First-principles data

Si-substituted AlSb (F-43m, 3.12% Si occupancy on the Sb site, 5.4×10²⁰ cm⁻³), non-SOC calculation, ordered array of charge-neutral dopants, undoped r2SCAN+rVV10 cell parameters by r2SCAN meta-GGA (remark: not checked against measurements) → Ω_cell × rms hole–dopant matrix element Mkk′ for k and k′ 0.51 Å⁻¹ apart at 0.21 eV from the band edge 30 eV Å³